DFT results

crystal	space group	case	theory	remark	result	expt.
orthorhombic Zn2AlAsSe2	Cmc2_1, #36	-	an optimally tuned hybrid (PBE-based, with a spin-orbit correction)	-	computed band gap indirectness (E_dir − Eg) from the optimally tuned hybrid 0.00 eV	-
ScBr3	R-3	-	r2SCAN+rVV10	-	computed energy band gap 3.27 eV	optical gap = 3.5 eV (p to d band edge, approximate, optical absorption)
monoclinic ordered Mg0.25Cd0.75Sb	Pc, #7	temperature: 300	r2SCAN+rVV10	-	maximum directional lattice thermal conductivity at 300 K from the Boltzmann transport equation with r2SCAN 1.36 W/m·K; isotope-pure κph at T = 300 K, averaged over directions (BTE, r2SCAN) 1.21 W/m·K; four-phonon contribution to the total scattering rate of heat-carrying phonons at 300 K (BTE, r2SCAN) 11.3 %; Λ at κ_cum/κL = 0.5 (r2SCAN phonon BTE, 300 K) 94.5 nm; phononic thermal conductivity κph parallel to the crystallographic a axis at 300 K from the BTE at the r2SCAN level 1.14 W/m·K; lattice thermal conductivity along the b axis at 300 K (BTE, r2SCAN) 1.12 W/m·K	-
Ti2GaC MAX phase	P63/mmc	spin-orbit: if heavy	r2SCAN	-	r2SCAN electron-phonon resistivity at 300 K in the lowest-resistivity direction, including any SOC correction 10.80 μΩ·cm; r2SCAN electrical resistivity anisotropy ratio (max/min, including any SOC correction) 4.91; ρph(77 K) from Ziman's formula (r2SCAN, with any SOC correction) 1.55 μΩ·cm; temperature coefficient of the phonon-limited resistivity at 300 K (r2SCAN, with any spin-orbit correction) 0.419 % per K; r2SCAN Drude scattering time τ of electrons at 300 K, including any SOC correction 22.3 fs; r2SCAN plasma frequency 3.87 eV	-
tetragonal La3Cu2O4Se2	I4/mmm, #139	-	r2SCAN	-	E_form -2.50 eV per atom	-
cubic MnRh2O4	Fd-3m, #227	(111) slab	r2SCAN+U	may be polar	surface energy σ 1.64 J m⁻²	-
rhombohedral KVCl6	R-3, #148	(3-2-12) slab	r2SCAN+rVV10	-	surface energy σ 0.21 J m⁻²	-
orthorhombic NaC4	Immm, #71	-	r2SCAN	-	density 1.50 g/cm3; energy above the convex hull of competing phases 21 meV atom⁻¹; cohesive energy (E_coh) 6.29 eV per atom; DOS at EF 0.19 per eV per atom	-
Cs2Nd2(SeO3)(TeO3)I4	Pm	-	HSE06	-	E_form -1.81 eV per atom	-
Mg2IrSn	P63/mmc	(10-11) surface	r2SCAN	-	E_vac − EF 3.52 eV	-
monoclinic ordered In0.4Al0.6Sb	C2, #5	-	DD-r2SCANH with spin-orbit coupling	-	excess of the smallest direct bandgap over the fundamental bandgap at the DD-r2SCANH level 0.03 eV	-
monoclinic CuO	C2/c, #15	temperature: 300	r2SCAN+U	-	four-phonon scattering fraction for heat-carrying modes at 300 K from the Boltzmann transport equation with r2SCAN+U 7.2 %; mean free path at which the normalized cumulative κph reaches 0.5 at 300 K in r²SCAN+U BTE calculations 84.0 nm; relative increase in r²SCAN+U κph at T = 300 K with isotope scattering switched off 3.6 %	-
monoclinic Pb7Mn4O15	Pc, #7	-	r2SCAN+U	the magnetic order is undecided	largest local moment 2.63 μ_B; volume magnetization μ0M 0.38 T	-
monoclinic Cu2TiTa3O11	Cc, #9	-	r2SCAN+U	-	bulk modulus 184 GPa	-
monoclinic Sc8Sb2TeSeI8	P2/m, #10	(001) slab	r2SCAN	-	surface energy σ 0.03 J m⁻²	-
cubic Sc2TcAl	Fm-3m, #225	spin-orbit: if heavy	r2SCAN	-	r2SCAN square-wire resistivity ρ (w = 8 nm, T = 300 K, any SOC correction included) 27.7 μΩ·cm	-